r2SCAN on HSE06 geometries gives the Mn_Ga-Sc_Ga complex in wurtzite gallium(III) nitride (P63mc) (charge 0, spin 2, about Cs symmetry, nucleus: Ga with 4 N at 1.94 to 1.96 Å, 3.12 Å from the atom with the most spin, mean of 2 alike) (remark: the isotropic part lacks core polarization; in a test radical the isotropic part was over 25% off the all-electron value) a ⁶⁹Ga isotropic hyperfine coupling of 12.4 MHz and an axial hyperfine coupling constant b of ⁶⁹Ga (with A∥ = a + 2b) of 0.71 MHz.